Calculated properties

Na4Pa3UN8 (space group R-3m, rhombohedral) was studied in r2SCAN, where its mn* parallel to the (001) plane equals 17 m0 and its effective electron mass in the c direction equals 22 m0.

Within HSE06, FrLuSe2 (space group R-3m, rhombohedral) is found to have a calculated band gap Eg of 2.5 eV.

Within r2SCAN, LiCaAlH6 (space group P-31c) is found to have an energy above the convex hull of 10 meV per atom, a cohesive energy of 2.75 eV/atom and a ρ_calc of 1.43 g/cm^3.

Within r2SCAN, CoPaNpS4 (space group P-1) is found to have a dNN(Co–S) of 2.24 Å, a dNN(Pa–S) of 2.73 Å and a dNN(Np–S) of 2.77 Å.

Within r2SCAN, ZrTi2Ir2In3 (space group Amm2, orthorhombic) is found to have an E_form of -0.6 eV/atom.

Within r²SCAN+rVV10, Y3In3TiS8 (space group R-3m) is found to have a position of the reflectivity dip of 590 nm and a dip reflectivity R_dip of 23 %.

RbAgZrBr6 (space group P-31c) was studied in HSE06, where its calculated minimum direct band gap equals 3.16 eV and its calculated band gap with SOC equals 3.12 eV.

Within r2SCAN, PtCuZn3 (space group C2/c) is found to have an imaginary part of the dielectric constant due to interband transitions at 3 eV of 10 and an imaginary part of the dielectric constant due to interband transitions at 5 eV of 6.6.

Within r2SCAN, BaMg2Ag2In2 (space group R-3m, rhombohedral) is found to have a spectral extent of optical hyperbolicity of 0.00 eV and a mean imaginary part of the interband dielectric function from 800 to 2500 nm of 33.

AgCu3Co4O12 (space group Im-3, cubic) was studied in r²SCAN+U (remark: One compound that might be among its lowest competing phases, Cu5Co19O32 (structure by analogy, space group R3m, with 56 atoms in its primitive cell), went uncalculated, so the energy above the hull may be too low), where its energy above the convex hull equals 98 meV per atom.

Within r2SCAN, Ti3BiTe (space group P2_1/m, monoclinic) is found to have an occupation n_5s per Te atom of 1.7, a barycentre of the filled part of the Te 5s band referenced to the Fermi energy of -12.46 eV, an occupation n_5p per Te atom of 4.5 and a barycentre of the filled part of the Te 5p band referenced to the Fermi energy of -4.17 eV.

Ca2GeTe3 (space group Immm, orthorhombic) was studied in r²SCAN+rVV10, where its energy above the convex hull equals 71 meV per atom, its cohesive energy equals 3.90 eV/atom, its ρ_calc equals 4.89 g/cm^3 and its energy of formation including the spin-orbit interaction equals -1.228 eV/atom.